- beta-Si3N4 [P63/m], C on Si's site next to Ti on Si's site, in its lowest form at each charge: HSE06 (remark: not checked against measurements) relaxation volume at charge +1, Fermi level at the top of the valence band 2.0 Å^3, charge-state +1 relaxation volume, Fermi level pinned to the conduction band edge 4.2 Å^3
- diamond-cubic Ge [Fd-3m], P on Ge's site next to a vacancy of Ge, in its lowest form at each charge: r2SCAN V_rel (q = 0) -20.1 Å^3, minimum dE_f/dε over defect orientations for biaxial tensile strain in the (001) plane, charge state 0 91 meV/%, maximum dE_f/dε over defect orientations for biaxial tensile strain in the (001) plane, charge state 0 171 meV/%, dE_f/dε for uniaxial stress ∥ [110] (ε > 0 in tension, q = 0, min. over orientations) -1 meV/%, highest slope of formation energy vs. tensile strain among defect orientations, uniaxial stress along [110], charge 0 169 meV/%
- Al₂Cu [I4/mcm], vacancy-O pair (V_Cu–Oᵢ): r2SCAN relaxation volume in a 192-site supercell -0.2 Å^3, distance from the point-defect atom to the closest aluminum atom 1.90 angstrom, O defect to vacant-site-center distance 2.85 angstrom
- cubic diamond (C), C-Be pair (Cᵢ–Be_C), in its lowest form at each charge: HSE06 (remark: the spin is unsure) relaxation volume at charge -2, Fermi level at the top of the valence band 13.6 Å^3, charge-state -2 relaxation volume, Fermi level pinned to the conduction band edge 11.9 Å^3, minimum dE_f/dε over defect orientations for biaxial tensile strain in the (001) plane, q = -2, E_F at the VBM -1065 meV/%, upper bound over defect orientations of the formation energy change per unit tensile biaxial strain in the (001) plane, charge -2, Fermi level at VBM -383 meV/%, strain derivative of the defect formation energy for uniaxial stress along [110] (tensile strain positive), charge state -2, E_F at the VBM, minimum over defect orientations -545 meV/%, maximum strain derivative of the defect formation energy over orientations, uniaxial tension along [110], charge state -2, Fermi level at the VBM -164 meV/%
- cubic Y2O3 [Ia-3], N on O's site next to Si on Y's site, in its lowest form at each charge: r2SCAN (remark: not checked against measurements) relaxation volume at charge +1, Fermi level at the top of the valence band -11.0 Å^3, charge-state +1 relaxation volume, Fermi level pinned to the conduction band edge -6.7 Å^3
- zincblende GaAs [F4̄3m], vanadium interstitial, in the lowest form on its migration path: r2SCAN (remark: this method missed its lab check) relaxation volume at charge +2, Fermi level at the top of the valence band 13.4 Å^3, charge-state +2 relaxation volume, Fermi level pinned to the conduction band edge 48.8 Å^3
- theta-Al₂O₃, vacancy-Cl pair (V_O–Cl_O), in the lowest form on its migration path: r2SCAN (remark: a rival form or path lies close; not checked against measurements) relaxation volume at charge +1, Fermi level at the top of the valence band 6.7 Å^3, charge-state +1 relaxation volume, Fermi level pinned to the conduction band edge 13.9 Å^3
- Ti2N [P42/mnm], B migration by the interstitial mechanism, at the highest saddle for diffusion in three dimensions, B next to 6 Ti, host N displaced off the lattice sites: r2SCAN (remark: rough, from a coarse k-mesh) Ω_rel 11.2 Å^3
- 4H-SiC, vacancy-Ge pair (V_C–Ge_Si), in its lowest form at each charge: r2SCAN (remark: not checked against measurements) relaxation volume at charge +2, Fermi level at the top of the valence band 2.2 Å^3, charge-state +2 relaxation volume, Fermi level pinned to the conduction band edge 2.9 Å^3, dE_f/dε_∥ ((001) biaxial strain, tension positive, charge state +2, E_F = E_VBM) -95 meV/%, strain derivative of the defect formation energy for uniaxial stress along [100] (tensile strain positive), charge state +2, E_F at the VBM, minimum over defect orientations -62 meV/%, maximum strain derivative of the defect formation energy over orientations, uniaxial tension along [100], charge state +2, Fermi level at the VBM -26 meV/%
- Ni [Fm-3m], Ga on Ni's site next to a vacancy of Ni, in the lowest form on its migration path: PBEsol (remark: the same calculation in RPBE missed its lab check) Ω_rel -1.5 Å^3
- zincblende ZnS [F4̄3m], N interstitial (Nᵢ), in the lowest form on its migration path: PBEsol (remark: a rival form or path lies close; not checked against measurements) relaxation volume at charge -1, Fermi level at the top of the valence band 10.5 Å^3, charge-state -1 relaxation volume, Fermi level pinned to the conduction band edge 1.8 Å^3
- beta-Ga2O3 [C2/m], C on O's site next to Hf on Ga's site, in its lowest form at each charge: DD-r2SCAN (remark: not checked against measurements) relaxation volume at charge -1, Fermi level at the top of the valence band 17.4 Å^3, charge-state -1 relaxation volume, Fermi level pinned to the conduction band edge 10.2 Å^3, dE_f/dε_∥ ((001) biaxial strain, tension positive, charge state -1, E_F = E_VBM) -326 meV/%, ∂E_form/∂ε for [100] uniaxial loading with free lateral relaxation, tensile strain positive, charge -1, Fermi energy at the VBM -82 meV/%